Calculated properties

compound, symmetry, case, method, remark, ionization potential [eV]
TaVO5, P21/m, "(010) surface, 7.5 Å film", DFT (PBE), -, 6.68
In3P2As, P3m1, "(11-20) surface, 8.4 Å film", RPBE, -, 5.04
aragonite-type lead carbonate, -, "(001) surface plane, 17.1 Å film", HSE06@PBE, -, 7.27
TlGaSeTe, R3m, "isolated sheet, 2 layers", HSEsol, doubtful, 4.63